Calculated properties

CH3N(CH2)CH2CH2N(CH3)CH3 transfer from adsorbed Ni(CH3N(CH2)CH2CH2N(CH3)CH3)Cl2 to the Al-terminated NiAl(100) surface to leave adsorbed NiCl2 by harmonic transition-state theory on optB88-vdW//rev-vdW-DF2 (remark: the same calculation in rev-vdW-DF2 missed its lab check on barriers) -> base-10 logarithm of the forward reaction rate constant in s⁻¹ at 200 °C 6.7, base-10 logarithm of the forward reaction rate constant in s⁻¹ at 300 °C 8.1, base-10 logarithm of the forward reaction rate constant in s⁻¹ at 400 °C 9.2, log10 of the reverse rate constant in s⁻¹ at 300 °C, per site at unit coverages 9.8
PdSi in Pnma, off-center Cl on Pd's site by r2SCAN (remark: only metastable, as the same atoms are lower as a pair) -> defect relaxation volume (192-site supercell) 12.7 Å³, d_min(defect–Si) 2.13 Å, distance of the Cl defect atom from the centre of its site 1.11 Å, Q_Bader(Cl), defect atom -0.77 e
(Ca, Hf)-codoped w-AlN with Ca on 8.33% and Hf on 8.33% of cation sites, (0001) film at +1% biaxial strain, one quasi-random Al40Ca4Hf4N48 cell, uniform polarization reversal through the layered hexagonal structure by LDA (remark: the same calculation in r2SCAN+rVV10 missed its lab check; real films switch at far lower fields) -> intrinsic coercive field from the maximum slope of the switching path, forward 24.8 MV/cm, intrinsic coercive field from the maximum slope of the switching path, backward 23.6 MV/cm
regular Ge-Ge bond with added 2 H near the interface of nitrided GeO2 on Ge(001), 1.1 Å into the Ge from interface 2 by HISS (remark: one site in one model; the passivant doesn't stay bonded at the defect; its depth differs with its charge; not checked against measurements) -> Eb relative to 2 free H atoms (positive if bound), at fixed charge q = +2 5.63 eV, binding energy vs. 2 free H atoms (bound if > 0), Fermi energy at the valence-band maximum of Ge 4.58 eV
low-density a-InGaZnO4 (ρ = 5.53 g/cm³), In atom (bonded to 5 O; 3.81 Å from the defect) at an O vacancy (charge 0; the missing O was bonded to 2 In and 2 Ga; nearest metals Ga at 1.8 Å, In at 1.9 Å, Ga at 2.4 Å, In at 2.6 Å and Ga at 3.4 Å) by HSE06 on r2SCAN geometries (remark: such values missed their lab check, which had only other elements; a learned potential made the glass) -> QCC C_Q for In-115 -238 MHz
RhAl in Pm-3m, Os on Rh's site by r2SCAN (remark: not checked against measurements) -> Os impurity formation energy, referenced to bulk Os and bulk Rh 0.98 eV
the reaction Ir(EtCp)(chd)* → Ir(cyclo[C(CHCH3)CHCHCHCH])(chd)* + H* on Ir(211) precovered with 7.7 NH per nm², 1.82 nm² cell, chd: 1,3-cyclohexadiene by harmonic transition-state theory on RPBE//rev-vdW-DF2 (remark: may be too fast, as any rise to the separated fragments isn't counted) -> decadic logarithm of the reactive sticking coefficient at 300 °C in the absence of blocking by the layer -34.7
OH-terminated α-cristobalite SiO2(101) with 4.9 OH nm⁻² as single silanols, reaction O-Ta(NMe2)4* → O-Ta(NMe2)2(NMeCH2)* + HNMe2 (hydrogen transfer between ligands; following O-H* + Ta(NMe2)5 → O-Ta(NMe2)4* + HNMe2; the grafted Ta is bonded to one O of the surface), 1.63 nm² cell by rev-vdW-DF2//r2SCAN+rVV10 (remark: not checked against measurements) -> energy of the separated products relative to the initial state 1.32 eV, ΔEr (to separated products, best site found) 1.10 eV, reaction energy to the bound products, pre-desorption 0.81 eV, volatile by-product desorption energy 0.52 eV
ZrSiO4 in I41/amd, Al on Si's site next to a vacancy of O, charge 0, spin 1/2, about Cs symmetry, nucleus: Zr with 7 O at 2.07 to 2.25 Å, 3.69 Å from the atom with the most spin by DD-PBE0 on HSE06 geometries (remark: the isotropic part lacks core polarization) -> ⁹¹Zr dipolar hyperfine term T (A∥ = a_iso + 2T) -9.76 MHz
Mo_Al substitutional defect at the Σ11 (113)/[1-10] symmetric tilt GB in L1₂ Al3Sc, 0.9 solute atoms per nm² by PBEsol + Landauer transport (remark: the same calculation in r2SCAN missed its lab check on pure metals' clean boundaries; may not be converged) -> ΔγGB (specific resistance change from the clean GB) -0.060 fΩ m², RA 1.66 fΩ m², mean electron reflection probability 48.8 %, ballistic Landauer conductance per unit area 0.2943 ×10¹⁵ S/m²
perovskite GdScO3, (111) film at +2% biaxial strain, space group P21/c by PBEsol (remark: not checked against measurements) -> lowest optical phonon frequency at q = 0 (20-atom cell, no non-analytic correction) 84 cm^-1, max. optical phonon freq. at Γ (20-atom cell, no NAC) 654 cm^-1
amorphous InGaZnO_x (In/Ga/Zn molar ratio 5/1/6), In atom (bonded to 6 O; 3.90 Å from the defect) at an O vacancy holding one H (charge -1; as H on metal; the missing O was bonded to 1 In and 2 Zn; nearest metals Zn at 1.9 Å, Zn at 2.0 Å, In at 2.4 Å, In at 2.7 Å and Zn at 2.8 Å) by HSE06 on r2SCAN geometries (remark: such values missed their lab check, which had only other elements; a learned potential made the glass; metals trap two of the electrons, and in HSE06 such forms are almost never as stable as charge +1) -> QCC C_Q for In-115 68 MHz
RuCp2 adsorbed on bare Ni(100), coverage 1.04 per nm², intact by r2SCAN+rVV10 (remark: this method missed its lab check; partly dissociated, with a bond stretched by over 18%) -> adsorption energy E_ads (negative = exothermic) -2.75 eV
monoclinic HfO2, Ta_Hf-Si_Hf associate, charge 0, C1 symmetry, local vibrational mode: the 2nd highest of 2, mainly a stretch of O-Si by r2SCAN (remark: its lab check passed, but had no case like this; may lie within the host's longitudinal optical band) -> harmonic vibrational frequency shift on substituting ³⁰Si for the defect's ²⁸Si -5.5 cm^-1
non-polar orthorhombic (Pbcn) HfO2 with Al on 6.25% of the cation sites and W on 3.12% of the cation sites, stress-free, one quasi-random Hf29Al2WO64 cell by PBEsol (remark: not checked against measurements) -> smallest pseudocubic lattice constant 4.872 Å, median of the three pseudocubic lattice parameters 5.163 Å, long-axis lattice parameter of the pseudocubic cell 5.674 Å
diamond cubic Si in Fd-3m, Al on Si's site next to interstitial Fe, net spin 4 μB at charge +1 and 3 μB at charge 0 by HISS + one-dimensional multiphonon theory with HSE06 coupling (remark: from an extrapolated curve; such values missed their lab check badly, and real capture can be far faster) -> hole-capture cross section of the 0 charge state at 300 K, direct multiphonon process 1.2e-16 cm²
reaction Si3H8* + I* → SiH3SiH2SiH2* + HI* on Mo/Si-terminated tetragonal MoSi2(110) by RPBE//rev-vdW-DF2 (remark: not checked against measurements; an adsorbate has partly split; a bond is so stretched that an adsorbate may be little more than its pieces) -> reaction energy E_rxn, non-interacting separate adsorbates 1.07 eV
Ru diffusion along the Σ5 (210)[001] symmetric tilt grain boundary in fcc Rh by RPBE (remark: the same calculation in r2SCAN missed its lab check; not relaxed in its magnetic state) -> relative energy of the substitutional Ru–vacancy pair on Rh sites, referenced to the most stable Ru state there 1.06 eV
Ru(C2H4)Cl3 adsorbed on Al/Ru-terminated RuAl(110) by r2SCAN+rVV10//rev-vdW-DF2 (remark: the same calculation in rev-vdW-DF2 missed its lab check; the slab's lower magnetic state isn't used) -> formation energy ΔEf with respect to solid ruthenium and gaseous CH4, HCl and H2 -1.71 eV
bare θ-TaN(0001), ending in Ta, etch step CHF3(g) → CF (on 3 Ta) + F (on 1 Ta) + F (on 3 Ta) + H (on 1 Ta), where that H hasn't left its own atom, but only leans on the surface (CHF3 breaking its C-F bond), 0.89 nm² cell by rev-vdW-DF2//r2SCAN+rVV10 (remark: not checked against measurements; a structure isn't fully relaxed; its electronic state is in doubt; the surface is metastable, as it has a lower form) -> energy barrier from the adsorbed state 0.70 eV, saddle-point energy relative to the separated reactants 0.59 eV, transition-state energy relative to the final state, ETS − EFS 5.46 eV, overall energy barrier (largest energy rise from any state to any later state) 0.70 eV
an intermediate of the gas-phase ligand exchange SnCl2 + Ga(CH3)3 → Sn(CH3)Cl + Ga(CH3)2Cl, singlet, with both the old and the new bonds by ωB97M-V//ωB97X-D3(BJ) (remark: not checked against measurements) -> enthalpy relative to the separated reactants at 298 K -50.8 kJ mol⁻¹
zirconium nitride ZrN in Fm-3m, no. 225, O trapped at a vacancy of N, O next to 6 Zr by r2SCAN (remark: rough, from a coarse k-mesh) -> trace of the relaxation volume tensor 0.2 Å³
GaAs(110), with one OH on each top Ga and one H on each top As, band of the O-H stretch of OH bonded to Ga (the higher in wavenumber of 2 such; one mode per cell) at the reacting site after the step O-H* + SiMe3(NMe2) → O-SiMe3* + HNMe2, 1.4 nm² cell by PBEsol (remark: not checked against measurements; the product may have lower forms) -> out-of-plane IR intensity per cell 7.9 km/mol
monoclinic HfO2(010) between Pt(111) electrodes, O atom (bonded to 4 Hf at 2.09 to 2.69 Å; 2.5 Å from the defect's centre; 4.3 Å into the monoclinic HfO2(010) from the electrode's outer plane) at interstitial F (1.9 Å into the monoclinic HfO2(010) from the electrode's outer plane) in a stack by LAK ΔSCF on r2SCAN geometries (remark: atoms' shifts narrowly missed their lab check; one small model of the interface) -> O 1s BE shift vs. the same atom without the defect -0.25 eV